Calculated properties

Within PET-OMat-S (machine-learned potential), a neutral Ru vacancy in HfCrRuAl (F-43m) (32-atom cell, from the pure elements) is found to have a formation energy of 3.05 eV. A neutral missing carbon atom (v_C) (next to 1 Cr and 5 Nb) in tetragonal Nb2WCrC2 (P4mm, No. 99) (relative to the pure elements, supercell of 24 atoms) was studied in PET-OMat-S (machine-learned potential), where its formation energy equals 1.01 eV. Within r2SCAN meta-GGA, a neutral magnesium antisite on the silicon site (Mg_Si) in tetragonal MgAg2SiS4 (I-42m, No. 121) (relative to the pure elements, supercell of 32 atoms) is found to have a formation energy of 0.87 eV. Within HSE06 hybrid DFT, a neutral missing bismuth atom (v_Bi) in rhombohedral Sc2BiTe (R-3m, No. 166) (relative to the pure elements, supercell of 28 atoms) (remark: doubtful: it includes the strain energy of another functional's geometry) is found to have a formation energy of 3.17 eV. Within DFT (PBEsol), a neutral missing niobium atom (v_Nb) (next to 4 C) in trigonal AlNbCN (P3m1, No. 156) (relative to the pure elements, supercell of 36 atoms) is found to have a formation energy of 6.22 eV. Within DFT (PBEsol), a neutral niobium antisite on the selenium site (Nb_Se) in cubic Nb4InTe4Se4 (F-43m, No. 216) (relative to the pure elements, supercell of 52 atoms) (remark: doubtful: the cells may differ in a second way, such as a distortion that only some of them made, so their differences needn't come from the stated change) is found to have a formation energy of 3.98 eV. A neutral cobalt antisite on the platinum site (Co_Pt) in tetragonal FeCo2Pt (P4/mmm, No. 123) (relative to the pure elements, supercell of 32 atoms) was studied in r2SCAN meta-GGA, where its formation energy equals 0.78 eV. A neutral missing iodine atom (v_I) (site 1 of 2) in rhombohedral BaSrTl2I6 (R3, No. 146) (relative to the pure elements, supercell of 30 atoms) was studied in DFT (PBEsol), where its formation energy equals 3.39 eV. Within SevenNet-0 (machine-learned potential), neutral carbon in an interstitial position (C_i) in orthorhombic La3Cu4P4 (Immm, No. 71) (relative to the pure elements, supercell of 33 atoms) is found to have a formation energy of 2.70 eV. A neutral Li interstitial in Si5C3 (P3m1) (32-atom cell, Si-rich) was studied in PET-MAD-S 1.6 (machine-learned potential), where its formation energy equals 1.16 eV. A neutral Ba vacancy (site 2 of 2) in Ba8AgAs5 (I-4) (28-atom cell, from the pure elements) was studied in vdW-DF-C09 (remark: doubtful: it includes the strain energy of another functional's geometry), where its formation energy equals 2.92 eV. Within HSE06 hybrid DFT, a neutral tungsten antisite on the selenium site (W_Se) (site 6 of 6) in a sheet of PdZrWSe6 (relative to the pure elements, supercell of 27 atoms) (remark: doubtful: it includes the strain energy of another functional's geometry) is found to have a formation energy of 3.99 eV.